Computed values

compound; space group; system; method; remark; result
A15 Mo3Al; Pm-3n; -; LDA; -; density of states within about 0.4 eV of the Fermi level 0.437 states/eV per atom
La₂Cu₂O₅ (lanthanum copper oxide); Pbam; arsenic substituting for copper (As_Cu), substituted fraction x = 1/8; r2SCAN; -; density of states within about 0.4 eV of the Fermi level 0.198 states/eV per atom
ordered TiI₂.₅Br₀.₅; Amm2; -; rev-vdW-DF2; -; density of states within about 0.4 eV of the Fermi level 0.870 states/eV per atom
NbCo₂ intermetallic; Fd3̄m; gold substituting for niobium (Au_Nb), substituted fraction x = 1/8; HISS; doubtful: the cells may be in different spin or electronic states, so their differences needn't come from the stated change; "density of states within about 0.4 eV of the Fermi level 0.364 states/eV per atom; net spin moment of the cell 34.53 μB"
Cu3SbS4; Pmn21; Cr substituting for Cu (site 1 of 2), 1 in 12; HSE12s; doubtful: the cell isn't fully relaxed; density of states within about 0.4 eV of the Fermi level 0.190 states/eV per atom
FeNi₅B₆ (iron nickel boride); Amm2; neutral iron-on-nickel antisite (Fe_Ni) (site 2 of 3), periodic cell with 36 atoms; HISS; -; "density of states within about 0.4 eV of the Fermi level 0.170 states/eV per atom; spin polarisation near the Fermi level 7.92 %; net spin moment of the cell 8.653 μB; largest spin moment on one atom 2.457 μB"
Zr₃O (zirconium oxide); P6₃22; nickel substituting for zirconium (Ni_Zr), substituted fraction x = 1/18; r2SCAN+rVV10; -; density of states within about 0.4 eV of the Fermi level 0.648 states/eV per atom
FrGaP (francium gallium phosphide); Immm; neutral gallium-on-phosphorus antisite (Ga_P), periodic cell with 30 atoms; BEEF-vdW; -; density of states within about 0.4 eV of the Fermi level 0.248 states/eV per atom